Computed values

LaCu4In (F-43m), +2% biaxial strain in the (001) plane
functional: r²SCAN+D3(BJ)
energy relative to the unstrained cell: 5.329 meV/atom
mean in-plane stress, positive in tension: 2.452 GPa

CeScSi (cerium scandium silicide) (I4/mmm), under biaxial strain of -1% in the (001) plane
functional: DFT-HSE06
remark: doubtful
energy relative to the unstrained cell: 2.566 meV/atom
mean in-plane stress, positive in tension: -1.657 GPa

calcium peroxide (CaO2) (Cmcm), under biaxial strain of +1.5% in the (001) plane
functional: PET-OMat-S (machine-learned potential)
energy relative to the unstrained cell: 2.587 meV/atom
mean in-plane stress, positive in tension: 1.815 GPa

Ta-Mn-Ir-Al compound TaMnIrAl (F-43m), uniaxially strained by +0.75% along [111]
functional: DFT-PBEsol
energy relative to the unstrained cell: 0.796 meV/atom
uniaxial stress, positive in tension: 2.505 GPa

Ca3SiO (Imma), under biaxial strain of +2% in the (001) plane
functional: DFT-PBEsol
energy relative to the unstrained cell: 7.007 meV/atom
mean in-plane stress, positive in tension: 2.700 GPa

LaPbO2Br (I4mm), +2% equibiaxial strain in (001), other strain components zero
functional: DFT-PBEsol
energy relative to the unstrained cell: 7.442 meV/atom
mean in-plane stress, positive in tension: 2.668 GPa

Sb2S2Se (R-3m), under biaxial strain of -1.5% in the (0001) plane
functional: r²SCAN+D3(BJ)
remark: doubtful
energy relative to the unstrained cell: 3.879 meV/atom

Cu2AlBS4 (I-4), -0.8% biaxial strain in the (001) plane
functional: DFT-r2SCAN
energy relative to the unstrained cell: 0.854 meV/atom
mean in-plane stress, positive in tension: -1.077 GPa

silicon carbide (SiC) (P-6m2), uniaxially strained by +1% along [11-20]
functional: rev-vdW-DF2
energy relative to the unstrained cell: 1.954 meV/atom
uniaxial stress, positive in tension: 4.553 GPa

V (Im-3m), +1.5% uniaxial strain along [111], other dimensions held
functional: MEAM (force field)
energy relative to the unstrained cell: 2.077 meV/atom
uniaxial stress, positive in tension: 3.145 GPa

YAgSn2S4 (yttrium silver tin sulfide) (P2/m), uniaxially strained by +2% along [001]
functional: DFT (LDA)
energy relative to the unstrained cell: 1.981 meV/atom
uniaxial stress, positive in tension: 1.493 GPa

Tl2ZrF6 (thallium zirconium fluoride) (P-3m1), under biaxial strain of +2% in the (0001) plane
functional: DFT-r2SCAN
energy relative to the unstrained cell: 2.097 meV/atom
mean in-plane stress, positive in tension: 0.953 GPa